DFT results

At the DFT-r2SCAN level, CuMgSi (space group Imm2) shows a unscreened plasma energy of free electrons of 5.62 eV, a least unscreened plasma energy over polarisations of 5.16 eV, a lowest plasmon of 15.52 eV, a sunlight absorbed by an opaque piece of 43 %, a daylight through a 10 nm film of 17 % and a width of hyperbolic range of 0.00 eV.
According to DFT-r2SCAN, Ga3AuPd4Ba2 (space group P-4m2) has a unscreened plasma energy of free electrons of 4.38 eV, a least unscreened plasma energy over polarisations of 2.93 eV, a lowest plasmon of 10.92 eV, a plasmonic quality −ε1/ε2 at 633 nm of 0.46, a sunlight absorbed by an opaque piece of 38 % and a daylight through a 10 nm film of 38 %.
At the DFT-r2SCAN level, Cu3MgCa2 (space group P63/mmc) shows a unscreened plasma energy of free electrons of 4.89 eV, a lowest plasmon of 10.65 eV, a plasmonic quality −ε1/ε2 at 633 nm of 2.4, a sunlight absorbed by an opaque piece of 22 %, a daylight through a 10 nm film of 51 % and a width of hyperbolic range of 0.00 eV.
At the DFT-r2SCAN level, SnHoGe (space group Cmcm) shows a unscreened plasma energy of free electrons of 5.39 eV, a least unscreened plasma energy over polarisations of 3.52 eV, a lowest plasmon of 14.99 eV, a plasmonic quality −ε1/ε2 at 633 nm of 0.11, a sunlight absorbed by an opaque piece of 40 % and a daylight through a 10 nm film of 28 %.
According to DFT-r2SCAN, In2Ir3Ta (space group P4/mmm) has a unscreened plasma energy of free electrons of 5.80 eV, a least unscreened plasma energy over polarisations of 5.55 eV, a lowest plasmon of 13.10 eV, a plasmonic quality −ε1/ε2 at 633 nm of 0.15, a sunlight absorbed by an opaque piece of 41 % and a daylight through a 10 nm film of 27 %.
According to DFT-r2SCAN, TiNi (space group P-3) has a unscreened plasma energy of free electrons of 2.10 eV, a sunlight absorbed by an opaque piece of 42 %, a daylight through a 10 nm film of 29 % and a mean interband ε2 from 800 to 2500 nm of 50.
At the DFT-r2SCAN level, AlRhY (space group Pnma) shows a unscreened plasma energy of free electrons of 2.89 eV, a least unscreened plasma energy over polarisations of 1.94 eV, a lowest plasmon of 14.44 eV, a plasmonic quality −ε1/ε2 at 633 nm of 0.08, a sunlight absorbed by an opaque piece of 41 % and a daylight through a 10 nm film of 26 %.
At the DFT-r2SCAN level, Rh4IrZn (space group Pmmm) shows a unscreened plasma energy of free electrons of 5.59 eV, a least unscreened plasma energy over polarisations of 4.84 eV, a plasmonic quality −ε1/ε2 at 633 nm of 1.0, a sunlight absorbed by an opaque piece of 21 %, a daylight through a 10 nm film of 12 % and a width of hyperbolic range of 0.00 eV.
According to DFT-r2SCAN, AlZnPtSr (space group R3m) has a unscreened plasma energy of free electrons of 5.16 eV, a least unscreened plasma energy over polarisations of 2.61 eV, a lowest plasmon of 12.04 eV, a plasmonic quality −ε1/ε2 at 633 nm of 1.2, a sunlight absorbed by an opaque piece of 36 % and a daylight through a 10 nm film of 51 %.
According to DFT-r2SCAN, V4Si2CN (space group P-3m1) has a unscreened plasma energy of free electrons of 3.97 eV, a least unscreened plasma energy over polarisations of 2.63 eV, a lowest plasmon of 18.73 eV, a plasmonic quality −ε1/ε2 at 633 nm of 0.09, a sunlight absorbed by an opaque piece of 41 % and a daylight through a 10 nm film of 27 %.
According to DFT-r2SCAN, LiCu2P2 (space group I4/mmm) has a unscreened plasma energy of free electrons of 4.90 eV, a least unscreened plasma energy over polarisations of 4.84 eV, a lowest plasmon of 18.43 eV, a sunlight absorbed by an opaque piece of 55 %, a daylight through a 10 nm film of 51 % and a width of hyperbolic range of 0.00 eV.
At the DFT-r2SCAN level, PdNbSi (space group Pnma) shows a unscreened plasma energy of free electrons of 2.82 eV, a least unscreened plasma energy over polarisations of 2.69 eV, a lowest plasmon of 20.52 eV, a sunlight absorbed by an opaque piece of 46 %, a daylight through a 10 nm film of 20 % and a width of hyperbolic range of 0.00 eV.
According to DFT-r2SCAN, Cu2Ir2Ca3Si4 (space group Immm) has a unscreened plasma energy of free electrons of 3.42 eV, a least unscreened plasma energy over polarisations of 1.87 eV, a lowest plasmon of 16.60 eV, a sunlight absorbed by an opaque piece of 47 %, a daylight through a 10 nm film of 33 % and a width of hyperbolic range of 0.04 eV.
According to DFT-r2SCAN, SnZnTi (space group Amm2) has a unscreened plasma energy of free electrons of 3.69 eV, a least unscreened plasma energy over polarisations of 3.25 eV, a lowest plasmon of 15.11 eV, a sunlight absorbed by an opaque piece of 46 %, a daylight through a 10 nm film of 21 % and a width of hyperbolic range of 0.00 eV.
According to DFT-r2SCAN, BaNi2InSn (space group P4/nmm) has a unscreened plasma energy of free electrons of 3.97 eV, a least unscreened plasma energy over polarisations of 3.15 eV, a lowest plasmon of 11.24 eV, a plasmonic quality −ε1/ε2 at 633 nm of 0.44, a sunlight absorbed by an opaque piece of 40 % and a daylight through a 10 nm film of 39 %.
According to DFT-r2SCAN, GaCuBa2 (space group P21/m) has a unscreened plasma energy of free electrons of 1.94 eV, a least unscreened plasma energy over polarisations of 1.41 eV, a lowest plasmon of 8.38 eV, a sunlight absorbed by an opaque piece of 49 %, a daylight through a 10 nm film of 31 % and a width of hyperbolic range of 0.00 eV.